Simulation summary

| Compound | Symmetry | Theory | Energy of formation [eV per atom] |
|---|---|---|---|
| Bi3AuCu2Mg6 | Immm | BEEF-vdW | -0.07 |
| CuRuBaGe2 | I-4m2 | DFT-LDA | -0.36 |
| Ta3Cu2 | P-3m1 | MACE-MPA-0 (machine-learned potential) | 0.45 |
| AlNi2Mo | P4/mmm | r2SCAN meta-GGA | -0.31 |